| Crystal | Case | Theory | Remark | Energy barrier for polarization reversal [meV per formula unit] |
|---|---|---|---|---|
| wurtzite AlN with Zn on 8.33% of the cation sites and Si on 8.33% of the cation sites | stress-free, one quasi-random Al40Zn4Si4N48 cell, lowest unconstrained path found for polarization reversal in 48 formula units | GGA-PBEsol | not checked against measurements | 86.8 |